DFT results

Formula & System & Functional & Remark & Result \\
\hline
reaction ScCl$_{3}$(g) + SiH$_{4}$(g) → Sc(SiH$_{3}$)Cl$_{2}$(g) + HCl(g) & - & PW6B95-D3(BJ)//ωB97X-D3(BJ) & not checked against measurements & H(products) − H(reactants) at 298 K 219.8 kJ mol⁻¹ \\
fluorinated ($\bar{1}$11) surface of monoclinic ZrO$_{2}$ with 18.0 F atoms per nm² & reaction ZrBr2* + 2 F* → Zr vacancy + ZrF2Br2(g) at a top Zr atom (originally bonded to already come out onto the surface, 6.4 Å from its site, and has 6 F), restructured surface, 1.33 nm² supercell & HSE06-D3(BJ)//r2SCAN+rVV10 & not checked against measurements; the surface has many rebuilt forms, and lower ones may exist; the surface is metastable, as it has a lower form & desorption energy (E$_{des}$) of the etch product 2.49 eV \\
reaction Rh(EtCp)(CO)2* → Rh(EtCp)(CO)* + CO* on Rh(111) & - & rev-vdW-DF2 & this method missed its lab check; it probably has a faster way to split & forward activation barrier from the adsorbed reactant 0.04 eV; transition-state energy relative to the gas-phase reactant -3.33 eV \\
amorphous TiO2 with 4.1 OH per nm² & reaction Ru(tmm)(CO)3 → Ru(tmm)(CO)2* + CO (Ru(tmm)(CO)3 = tricarbonyl(trimethylenemethane)ruthenium) at a full inhibitor layer of trimethoxy(propyl)silane (bound by Si(nPr)(OMe)3 + H* → SiC5H13O2* + CH4O; 2.0 per nm²), less one molecule per cell,, 1.46 nm² cell, gas at 10 Pa & transition-state theory on optB88-vdW//r2SCAN+rVV10 & not checked against measurements; an unconfirmed saddle; one patch of a glass that a learned potential made; with estimated vibrations & log k (base 10, k in s⁻¹) for the surface reaction from the adsorbed state at 250 °C -6.8 \\